Calculated properties

At the PET-OMat-S (machine-learned potential) level, CrNiP [Pnma] (remark: not the ground state) shows a formation energy of -0.5 eV/atom.
According to optPBE-vdW, a (110) slab of AlMnSi [I4mm] (4.2 Å film) has a net magnetic moment of 0.7 μB/atom.
At the DFT-PBEsol level, NbCr7 [C2/m] shows a density of states within about 0.4 eV of the Fermi level of 0.688 states/eV per atom.
At the SevenNet-l3i5 (machine-learned potential) level, Au6Ba2In3Tl3 [Pm] shows a bulk modulus of 38 GPa.
At the r²SCAN+rVV10 level, a (10-10) slab of Cu5Ni [P-3m1] (4.3 Å film) shows a work function of 4.7 eV.
At the DFT-r2SCAN level, Hg3S4Sn [I-42m] shows a formation energy of -0.2 eV/atom.
According to DFT (LDA), an Ag substitutional on Mg in InMgRh2 [Fm-3m] (12.5% Ag) has a density of states within about 0.4 eV of the Fermi level of 0.440 states/eV per atom.
At the DFT-PBEsol level, a neutral Al vacancy defect in AlGaP2 [P3m1] (36-atom cell, from the pure elements) shows a formation energy of 4.9 eV.
At the rVV10 level, an ultrathin sheet of AlBiSe [P2_1/m] (1 layer) shows a cleavage energy of 0.3 J/m2.
At the OFR2 level, Au2Nb3 [I4/mmm] shows a density of states within about 0.4 eV of the Fermi level of 0.662 states/eV per atom.
At the TASK level, a Mg substitutional on Au in AuKSe2 [P4/mbm] (25% Mg) (remark: doubtful) shows a calculated widest gap near the Fermi level of 1.101 eV.
According to SevenNet-l3i5 (machine-learned potential), neutral P on the As site (site 2 of 5) in Al7As7InP [Cm] (32-atom cell, from the pure elements) has a formation energy of -0.2 eV.
At the r²SCAN+D3(BJ)-ATM level, a neutral Cu vacancy defect in Ag4CuIn3 [P3m1] (32-atom cell, from the pure elements) (remark: doubtful: it includes the strain energy of another functional's geometry) shows a formation energy of 0.1 eV.
At the DFT-PBEsol level, the (11-20) surface of Sc3Sb2S [P-3m1] (7.8 Å film) shows a work function of 4.0 eV.
According to DD-r²SCANH, MgPdO3 [R-3] has a calculated band gap of 3.2 eV.
According to r²SCAN+rVV10, a (11-20) slab of ilmenite nickel titanium oxide [R-3] (5.0 Å film) (remark: not the ground state) has a net magnetic moment of 0.4 μB/atom.